Calculated properties

| Crystal | Space group | Case | Method | Remark | Bader charge of the Ir atom (defect charge +1) [e] | Bader charge of the Ir atom (defect charge -2) [e] |
|---|---|---|---|---|---|---|
| cubic copper(I) oxide | Pn-3m | Ir replacing Cu | r2SCAN | this charge state isn't settled | 0.21 | -0.46 |